DFT results

- AlCoCa₂O₅ (space group P1, no. 1): r2SCAN+U m_e* 2.20 mₑ
- NbNa₂FrS₄ (space group I4̄2m, no. 121): r2SCAN+rVV10 m_e* 1.20 mₑ
- ammonium trifluoroberyllate (space group P2₁/c, no. 14): r2SCAN+rVV10 m_e* 0.61 mₑ
- magnesium manganese silicate olivine: r2SCAN+U m_e* 0.43 mₑ